r2SCAN+rVV10 gives the (100) surface of Sn2O3 (P21/c) a semilocal IP of 5.48 eV and a semilocal EA of 3.49 eV.
LDA predicts that Re2WTi (Fm-3m, no. 225) has a V/N of 14.6 Å^3/atom.
r2SCAN gives a neutral Ga monovacancy in GaZr3C2 (P63/mmc, no. 194) (Ga-rich) an energy of formation of 2.44 eV.
r2SCAN+rVV10, with faces that a learned potential relaxed and DFT didn't predicts that α-AlCaBaF7 has a 5 nm particle formation energy from slabs optimized with a machine learning potential rather than DFT of -4.113 eV atom⁻¹.